TiCu$_3$Al$_2$ (P6$_3$/mmc) by DFT-r2SCAN -> plasma energy in r2SCAN 3.52 eV, resistivity at 300 K of a square wire 8 nm wide in r2SCAN 45.9 μΩ cm, phonon-limited resistivity at 77 K by Ziman's formula in r2SCAN 4.39 μΩ cm, Drude lifetime of the electrons at 300 K 12.6 fs, rise of the phonon-limited resistivity with temperature at 300 K in r2SCAN 0.374 % per K, ratio of the highest to the lowest resistivity by direction in r2SCAN 1.28
TlSn$_4$Se$_8$ (R-3m) by r2SCAN+rVV10 -> volume 30.4 Å³ per atom
orthorhombic SrRuO$_3$(210) by DFT-r2SCAN -> surface energy 1.46 J/m²
CoMoTeO$_6$ (P2$_1$2$_1$2) by r2SCAN+U+rVV10 -> formation energy -1.55 eV per atom
MgMnTe$_2$ (R-3m) by DFT-r2SCAN -> volume 25.7 Å³ per atom
Sb$_2$Te$_2$S (R-3m), temperature: 300 by HSE06+D3 -> lattice thermal conductivity in its best direction at 300 K by the Boltzmann equation in HSE06 2.53 W/(m K), mean lattice thermal conductivity with one isotope of each element at 300 K by the Boltzmann equation in HSE06 2.07 W/(m K), share of the heat-carrying phonons' scattering that is by four-phonon collisions at 300 K by the Boltzmann equation in HSE06 12.0 %, free path beyond which half of the heat is carried at 300 K by the Boltzmann equation in HSE06 8.3 nm, lattice thermal conductivity along a at 300 K by the Boltzmann equation in HSE06 2.53 W/(m K), lattice thermal conductivity along b at 300 K by the Boltzmann equation in HSE06 2.53 W/(m K)
In$_4$Se$_3$ (Pnnm) by perturbation theory (r2SCAN) -> electronic permittivity, as AMSET was given it 13.0
rhombohedral Sb$_2$Te$_3$ by HSE06 with spin-orbit coupling -> band gap by HSE06 with spin-orbit coupling 0.18 eV, inversion energy by HSE06 (negative if inverted) -0.26 eV
Sr2Cu2ZrS5 (C2/m) by phonons at Γ and the response to a field (r2SCAN) -> static permittivity, as AMSET was given it 25.5, polar phonon's effective energy 27 meV
Mg$_5$Rh$_6$Ge (Immm) by DFT-r2SCAN -> shear modulus 77 GPa, Young's modulus 194 GPa
Ca$_4$Ta$_2$O$_9$ (P-3c1) by DFT-HSE06 -> calculated band gap 6.28 eV
NbNiAs$_2$ (Pnma) by DFT-r2SCAN -> density 8.11 g/cm³, energy above competing phases 0 meV/atom, cohesive energy 4.75 eV/atom, states at Fermi level 0.38 per eV per atom
Ag$_3$NSeO$_3$ (R3c) by r2SCAN+rVV10 -> bulk modulus 65 GPa
Zn3Ga2Se6 (Cm) by DFT-HSE06 -> net magnetic moment 0.00 μB per atom
KSn (I4$_1$/acd) by DFT-r2SCAN -> shear modulus 9 GPa, Young's modulus 23 GPa
Ni2MnTe3 (P63/mmc) by r2SCAN+rVV10, from the optical spectrum -> plasma energy of the free electrons 1.89 eV
ZrSnO$_4$ (P2/c), temperature: 300 by DFT-r2SCAN -> lattice thermal conductivity along c at 300 K by the Boltzmann equation in r2SCAN 13.17 W/(m K), rise in the lattice thermal conductivity in r2SCAN at 300 K with one isotope of each element 1.58 %
CaV3O7 (Pnma) by r2SCAN+U -> calculated band gap 2.32 eV
SrCdF$_4$ (I4$_1$/a) by DFT-HSE06 -> calculated least direct gap 6.47 eV
Hf$_2$NbAl (P4/mmm), spin-orbit: if heavy by Ziman's formula (on r2SCAN's electron-phonon coupling, with PBEsol's spin-orbit correction) -> rise of the phonon-limited resistivity with temperature at 300 K in r2SCAN, with any correction for spin-orbit coupling 0.351 % per K
ThIr2Ge2 (P4/nmm), (101) surface by DFT-r2SCAN -> surface energy 1.54 J/m²
o'-P$_2$O$_5$ by DD-r2SCANH -> excess of the least direct gap over the band gap by DD-r2SCANH 0.00 eV
Hf4CuSi4 (C2/m) by DFT-r2SCAN -> shear modulus 106 GPa, Young's modulus 260 GPa
Gd$_4$AsSe$_3$ (I4/mmm) by DFT-r2SCAN -> volume 24.9 Å³ per atom
CuRuO$_4$ (Cmmm) by DFT-r2SCAN -> contrast of the reflectance between polarisations at 633 nm 5 points
Ho$_2$Pt$_6$B (R-3m) by DFT-r2SCAN (remark: 4f moments left out) -> net magnetic moment 0.00 μB per atom
CdAlSbTe (R3m) by derived from AMSET without the carriers' screening of phonons (r2SCAN's bands fitted to HSE06's, with spin-orbit coupling), and from the phonons' Boltzmann equation (r2SCAN+rVV10) -> peak figure of merit with holes at 600 K for the lattice scaled from 300 K 0.212
Ti8O13 (R-3) by DFT-HSE06 -> volume 11.9 Å³ per atom
Y$_6$Pt$_2$C(011) (P2$_1$/c) by DFT-r2SCAN -> work function 3.33 eV
CrSF (Pmmn) by r2SCAN+rVV10 (remark: the magnetic order is undecided) -> net magnetic moment 0.00 μB per atom
TcNi2 (Immm), (001) surface, no spin by DFT-r2SCAN -> surface energy 2.60 J/m²
corundum-type Mg$_4$Nb$_2$O$_9$ by DFT-r2SCAN -> density 4.39 g/cm³, energy above competing phases -16 meV/atom, cohesive energy 6.02 eV/atom